{"compound": "Y₃Si₆N₁₁", "space_group": "P4bm", "system": "under 3 GPa pressure", "method": "r2SCAN", "volume [A^3/atom]": 11.7}